Si dangling bond (backed by three O) with added Br near the interface of SiO2 on Si0.75Ge0.25(110) strained to Si, depth in a-SiO₂ = 4.3 Å, relative to interface 2 by DFT-r2SCAN (remark: one site in one model; shallow levels aren't counted; a lower structure may be missing) => thermodynamically stable charge state for all Fermi levels in the Si₀.₇₅Ge₀.₂₅ gap 0.00 e